| compound | system | theory | remark | result |
|---|---|---|---|---|
| dissociation of adsorbed CCHCHC(CH)CHC into adsorbed CCHCHC(C)CHC and H on Ru(0001) | - | harmonic transition-state theory on RPBE//rev-vdW-DF2 | - | log10 of the forward rate constant in s⁻¹ (200 °C) 12.4; log10 of the forward rate constant in s⁻¹ (300 °C) 12.6; log10 of the forward rate constant in s⁻¹ (400 °C) 12.8; log10 of the backward rate constant in s⁻¹ (300 °C, per site at unit coverages) 10.2 |
| CHNH* ⟶ HCN* + H* at the Al-terminated (110) facet of γ-phase TiAl | - | harmonic transition-state theory on RPBE//rev-vdW-DF2 | - | log10 of the forward rate constant in s⁻¹ (200 °C) 9.3; log10 of the forward rate constant in s⁻¹ (300 °C) 10.0; log10 of the forward rate constant in s⁻¹ (400 °C) 10.5; log10 of the backward rate constant in s⁻¹ (300 °C, per site at unit coverages) 2.5 |
| dissociation of adsorbed Ti(NH₃) into adsorbed Ti(NH₂) and H on the N/Ti-terminated TiN(100) surface | - | harmonic transition-state theory on rev-vdW-DF2 | this method missed its lab check on barriers; the barrier may be too low, as DFT didn't follow the whole path | log10 of the forward rate constant in s⁻¹ (200 °C) 9.0; log10 of the forward rate constant in s⁻¹ (300 °C) 9.7; log10 of the forward rate constant in s⁻¹ (400 °C) 10.2; log10 of the backward rate constant in s⁻¹ (300 °C, per site at unit coverages) 6.2 |
| reaction AlCpI* → AlI* + (Cp)* on Al-terminated θ-CuAl2(001) | - | harmonic transition-state theory on r2SCAN+rVV10//rev-vdW-DF2 | the same calculation in rev-vdW-DF2 missed its lab check on barriers | log10 of the forward rate constant in s⁻¹ (200 °C) 9.4; log10 of the forward rate constant in s⁻¹ (300 °C) 9.6; log10 of the forward rate constant in s⁻¹ (400 °C) 9.7; log10 of the backward rate constant in s⁻¹ (300 °C, per site at unit coverages) 9.8 |
| dissociation of adsorbed CHF₃ into adsorbed CF₃ and H on Rh(111) | - | harmonic transition-state theory on optB88-vdW//rev-vdW-DF2 | the same calculation in rev-vdW-DF2 missed its lab check on barriers | log10 of the forward rate constant in s⁻¹ (200 °C) 3.0; log10 of the forward rate constant in s⁻¹ (300 °C) 4.6; log10 of the forward rate constant in s⁻¹ (400 °C) 5.7; log10 of the backward rate constant in s⁻¹ (300 °C, per site at unit coverages) 2.7; log10 of the reaction probability per collision from the gas (300 °C) -8.2 |
| ring-opening reaction of cyclo[C(CHC)CHCHCHCH]* to adsorbed CHCHC(CHC)CHCH over Ni(111) | - | harmonic transition-state theory on RPBE//rev-vdW-DF2 | - | log10 of the forward rate constant in s⁻¹ (200 °C) 1.8; log10 of the forward rate constant in s⁻¹ (300 °C) 3.7; log10 of the forward rate constant in s⁻¹ (400 °C) 5.1; log10 of the backward rate constant in s⁻¹ (300 °C) 11.0 |
| Al/Ni-terminated NiAl(110): Al(Me-amd)(C₂H₅)* -> Al(C₂H₅)* + Me-amd* | Me-amd: N,N'-dimethylacetamidinate | harmonic transition-state theory on optB88-vdW//rev-vdW-DF2 | the same calculation in rev-vdW-DF2 missed its lab check on barriers; DFT didn't follow the whole path | log10 of the forward rate constant in s⁻¹ (200 °C) 4.9; log10 of the forward rate constant in s⁻¹ (300 °C) 6.1; log10 of the forward rate constant in s⁻¹ (400 °C) 6.9; log10 of the backward rate constant in s⁻¹ (300 °C, per site at unit coverages) 10.1 |
| reaction Ru(CH3NC(CH3)NCH2)(Me-amd)(CO)2* → Ru(Me-amd)(CO)2* + CH3NC(CH3)NCH2* on Ru/Si-terminated CsCl-type RuSi(110) | Me-amd: N,N'-dimethylacetamidinate | harmonic transition-state theory on RPBE//rev-vdW-DF2 | - | log10 of the forward rate constant in s⁻¹ (200 °C) 4.2; log10 of the forward rate constant in s⁻¹ (300 °C) 5.9; log10 of the forward rate constant in s⁻¹ (400 °C) 7.1; log10 of the backward rate constant in s⁻¹ (300 °C, per site at unit coverages) -5.7 |
| chain-C6(ad) → CCCCC(ad) + C(ad) on iridium (111) | chain-C6: a chain of bare carbon atoms | harmonic transition-state theory on RPBE//rev-vdW-DF2 | - | log10 of the forward rate constant in s⁻¹ (200 °C) -2.7; log10 of the forward rate constant in s⁻¹ (300 °C) 0.1; log10 of the forward rate constant in s⁻¹ (400 °C) 2.0; log10 of the backward rate constant in s⁻¹ (300 °C, per site at unit coverages) 0.7 |
| dissociation of adsorbed Cp into adsorbed cyclo[CCHCHCHCH] and an adsorbed H atom on Mo(110) | - | harmonic transition-state theory on rev-vdW-DF2 | this method missed its lab check on barriers | log10 of the forward rate constant in s⁻¹ (200 °C) 6.2; log10 of the forward rate constant in s⁻¹ (300 °C) 7.3; log10 of the forward rate constant in s⁻¹ (400 °C) 8.2; log10 of the backward rate constant in s⁻¹ (300 °C, per site at unit coverages) 3.9 |
| dissociation of adsorbed MoF₄ into adsorbed MoF₃ and F on Mo/Si-terminated tetragonal MoSi₂(110) | - | harmonic transition-state theory on RPBE//rev-vdW-DF2 | - | log10 of the forward rate constant in s⁻¹ (200 °C) 4.6; log10 of the forward rate constant in s⁻¹ (300 °C) 6.0; log10 of the forward rate constant in s⁻¹ (400 °C) 7.0; log10 of the backward rate constant in s⁻¹ (300 °C, per site at unit coverages) 5.5 |
| surface reaction CH₃N(CH)CH₂_ads → CH₃NCH_ads + CH₂_ads over Cu(111) | - | harmonic transition-state theory on optB88-vdW//rev-vdW-DF2 | the same calculation in rev-vdW-DF2 missed its lab check on barriers | log10 of the forward rate constant in s⁻¹ (200 °C) -0.6; log10 of the forward rate constant in s⁻¹ (300 °C) 1.8; log10 of the forward rate constant in s⁻¹ (400 °C) 3.5; log10 of the backward rate constant in s⁻¹ (300 °C, per site at unit coverages) 4.7 |
| dissociation of adsorbed NH₃ into adsorbed NH₂ and H on the Al/Ir-terminated IrAl(110) surface | - | harmonic transition-state theory on optB88-vdW//rev-vdW-DF2 | the same calculation in rev-vdW-DF2 missed its lab check on barriers | log10 of the forward rate constant in s⁻¹ (200 °C) 4.1; log10 of the forward rate constant in s⁻¹ (300 °C) 5.6; log10 of the forward rate constant in s⁻¹ (400 °C) 6.6; log10 of the backward rate constant in s⁻¹ (300 °C, per site at unit coverages) 2.9; log10 of the reaction probability per collision from the gas (300 °C) -2.9 |
| TiBr₄* + AlCl₂* -> AlBrCl₂* + TiBr₃* on Al-terminated Al₃Ti (110) | - | harmonic transition-state theory on rev-vdW-DF2 | this method missed its lab check on barriers; the program warned about an electronic state | log10 of the forward rate constant in s⁻¹ (200 °C, per site at unit coverages) 9.7; log10 of the forward rate constant in s⁻¹ (300 °C, per site at unit coverages) 10.1; log10 of the forward rate constant in s⁻¹ (400 °C, per site at unit coverages) 10.5; log10 of the backward rate constant in s⁻¹ (300 °C, per site at unit coverages) 10.4 |
| Mo(NH)F₅* decomposition to MoNF₅* + H* over Mo/N-terminated β-Mo₂N(001) | - | harmonic transition-state theory on RPBE//rev-vdW-DF2 | - | log10 of the forward rate constant in s⁻¹ (200 °C) 5.7; log10 of the forward rate constant in s⁻¹ (300 °C) 6.9; log10 of the forward rate constant in s⁻¹ (400 °C) 7.8; log10 of the backward rate constant in s⁻¹ (300 °C, per site at unit coverages) 5.1 |
| dissociation of adsorbed CH₃C(CH)NCCH into adsorbed CH₃C(C)NCCH and H on the Co/Si-terminated CoSi(100) surface | - | harmonic transition-state theory on optB88-vdW//rev-vdW-DF2 | the same calculation in rev-vdW-DF2 missed its lab check on barriers | log10 of the forward rate constant in s⁻¹ (200 °C) 0.2; log10 of the forward rate constant in s⁻¹ (300 °C) 2.5; log10 of the forward rate constant in s⁻¹ (400 °C) 4.1; log10 of the backward rate constant in s⁻¹ (300 °C, per site at unit coverages) 7.3 |
| the reaction SiCl3N(C(CH3)(NCH(CH3)2))(CH(CH3)2)* → iPr-amd* + SiCl3* on Ni/Si-terminated NiSi(111) | iPr-amd: N,N'-diisopropylacetamidinate | harmonic transition-state theory on rev-vdW-DF2 | this method missed its lab check on barriers; a lower, chelated state may have been missed; only an estimate, as no saddle converged | log10 of the forward rate constant in s⁻¹ (200 °C) 1.3; log10 of the forward rate constant in s⁻¹ (300 °C) 3.4; log10 of the forward rate constant in s⁻¹ (400 °C) 4.8 |
| elementary step H₂* + F* → HF* + H* on RuAl(100) with Al termination | - | harmonic transition-state theory on optB88-vdW//rev-vdW-DF2 | the same calculation in rev-vdW-DF2 missed its lab check on barriers | log10 of the forward rate constant in s⁻¹ (200 °C, per site at unit coverages) -7.0; log10 of the forward rate constant in s⁻¹ (300 °C, per site at unit coverages) -3.8; log10 of the forward rate constant in s⁻¹ (400 °C, per site at unit coverages) -1.9 |
| the reaction CCC* → C2* + C* on Si-terminated TaSi2(10-12) | - | harmonic transition-state theory on r2SCAN+rVV10//rev-vdW-DF2 | the same calculation in rev-vdW-DF2 missed its lab check on barriers; the surface itself rearranges | log10 of the forward rate constant in s⁻¹ (200 °C) -7.8; log10 of the forward rate constant in s⁻¹ (300 °C) -4.1; log10 of the forward rate constant in s⁻¹ (400 °C) -1.6; log10 of the backward rate constant in s⁻¹ (300 °C, per site at unit coverages) 4.6 |
| reaction TaH2(Cp)* → TaH(Cp)* + H* on N-terminated ε-TaN(10-11) | - | harmonic transition-state theory on RPBE//rev-vdW-DF2 | the barrier may be too low, as DFT didn't follow the whole path | log10 of the forward rate constant in s⁻¹ (200 °C) 6.8; log10 of the forward rate constant in s⁻¹ (300 °C) 8.0; log10 of the forward rate constant in s⁻¹ (400 °C) 8.8; log10 of the backward rate constant in s⁻¹ (300 °C, per site at unit coverages) 7.7 |
| surface reaction NH₃(ads) + I(ads) → NH₂(ads) + HI(ads) on Hf/N-terminated HfN(100) | - | harmonic transition-state theory on RPBE//rev-vdW-DF2 | the program warned about an electronic state; a lower path, on which other bonds change too, may exist; freeing the products takes more than this barrier; a lower minimum lies just before the saddle; probably too high; only an estimate, as no saddle converged; a reactant or product has no intact minimum | log10 of the forward rate constant in s⁻¹ (200 °C, per site at unit coverages) -9.1; log10 of the forward rate constant in s⁻¹ (300 °C, per site at unit coverages) -5.3; log10 of the forward rate constant in s⁻¹ (400 °C, per site at unit coverages) -2.6 |
| H elimination from adsorbed cyclo[C(CH₂CH₃)(SiH)CHCHCHCH] to adsorbed cyclo[C(CH₂CH₃)(Si)CHCHCHCH] plus adsorbed H on the Si-terminated CoSi₂(111) surface | - | harmonic transition-state theory on optB88-vdW//rev-vdW-DF2 | the same calculation in rev-vdW-DF2 missed its lab check on barriers | log10 of the forward rate constant in s⁻¹ (200 °C) 2.1; log10 of the forward rate constant in s⁻¹ (300 °C) 4.0; log10 of the forward rate constant in s⁻¹ (400 °C) 5.3; log10 of the backward rate constant in s⁻¹ (300 °C, per site at unit coverages) 3.5 |
| dissociation of adsorbed CO₂ into adsorbed CO and O on W(110) | - | harmonic transition-state theory on optB88-vdW//rev-vdW-DF2 | the same calculation in rev-vdW-DF2 missed its lab check on barriers | log10 of the forward rate constant in s⁻¹ (200 °C) 11.9; log10 of the forward rate constant in s⁻¹ (300 °C) 12.2; log10 of the forward rate constant in s⁻¹ (400 °C) 12.3; log10 of the backward rate constant in s⁻¹ (300 °C, per site at unit coverages) -2.1; log10 of the reaction probability per collision from the gas (300 °C) 0.0 |
| reaction CH₃CH(CH₃)NCHCNC(CH₂)CH₃(a) → CH₃CH(CH₂)NCHCNC(CH₂)CH₃(a) + H(a) on δ-Ni₂Si(100), Ni termination, b < a < c axis convention | - | harmonic transition-state theory on rev-vdW-DF2 | this method missed its lab check on barriers | log10 of the forward rate constant in s⁻¹ (200 °C) 4.2; log10 of the forward rate constant in s⁻¹ (300 °C) 5.4; log10 of the forward rate constant in s⁻¹ (400 °C) 6.4; log10 of the backward rate constant in s⁻¹ (300 °C, per site at unit coverages) 9.1 |